r2SCAN run on Fe2As (Amm2), (120) surface finished: surface energy = 0.6 J/m2
r2SCAN+rVV10 run on (112)-oriented TaNb3Pt4In3Ga surface (I222) (remark: may be polar) finished: surface energy = 2.1 J/m2
r2SCAN run on (01-1)-oriented CsAlAs2SeS4 surface (P1) (remark: perhaps lowered by a distortion) finished: surface energy = 0.4 J/m2
r2SCAN run on (211)-oriented pyrochlore terbium digermanate surface finished: surface energy = 1.9 J/m2